When Ti3C2N (C2/m, #12) is calculated with hybrid DFT (HSE06), the electronic density of states near the Fermi level (within about 0.4 eV) is 0.199 states/eV per atom.
We ran GFN1-xTB (tight binding) on the N(C) defect (site 1 of 4) in ordered Sn0.25Si1.25Ge0.5C (Pmm2, #25) (site fraction 1/16) and found that its electronic density of states near the Fermi level (within about 0.4 eV) is 0.081 states/eV per atom.
When the Pt(Cu)[0] defect in PtAgCuAl9 intermetallic (P4mm, #99) (48 atoms/cell) is calculated with hybrid DFT (HSE06), the electronic density of states near the Fermi level (within about 0.4 eV) is 0.252 states/eV per atom.
We ran r2SCAN-L on Hf3Zr3In intermetallic (P6_3/m, #176) and found that its electronic density of states near the Fermi level (within about 0.4 eV) is 1.007 states/eV per atom.